First-principles data

compound  space group  case  method  remark  result
LiBaSb  P63/mmc  neutral Li vacancy, 24-atom cell  DFT-HSE06  -  calculated largest eigenvalue gap in the neighborhood of the Fermi level 1.152 eV; calculated E_LUMO − E_HOMO 0.000 eV
Ba2ZrTiN4 (barium zirconium titanium nitride)  No. 99  O_N (next to 1 Zr), 1-in-16 replacement  r2SCAN+rVV10  doubtful  total magnetic moment per cell 0.456 μB; largest single-site spin moment (m_max) 0.072 μB